First-principles data

| Compound | Case | Functional | Remark | Result |
|---|---|---|---|---|
| oxygen vacancy in low-density amorphous InGaZnO₄ (5.24 g/cm³) | 168-atom model no. 1 | HSE06 (relaxed in HSE06) + transition-state theory with r2SCAN prefactors | a learned potential made the glass; not checked against measurements; corrected for the glass's own relaxation | log10 diffusion coefficient (cm²/s) of the defect with charge +2 at T = 100 °C -20.0; log10 diffusion coefficient (cm²/s) of the defect with charge +2 at T = 200 °C -16.2; log10 diffusion coefficient (cm²/s) of the defect with charge +2 at T = 300 °C -13.7; log10 diffusion coefficient (cm²/s) of the defect with charge +2 at T = 400 °C -12.1 |
| oxygen vacancy (V_O) in amorphous indium gallium zinc oxide with In:Ga:Zn = 1:3:6 | 154-atom model no. 5 | HSE06 (relaxed in HSE06) + transition-state theory with r2SCAN prefactors | a learned potential made the glass; not checked against measurements | log10 D_eff [cm²/s] (T = 100 °C, EF = CBM, trapping at q = 0) -24.1; log10 D_eff [cm²/s] (T = 200 °C, EF = CBM, trapping at q = 0) -19.3; log10 D_eff [cm²/s] (T = 300 °C, EF = CBM, trapping at q = 0) -16.1; log10 D_eff [cm²/s] (T = 400 °C, EF = CBM, trapping at q = 0) -13.9 |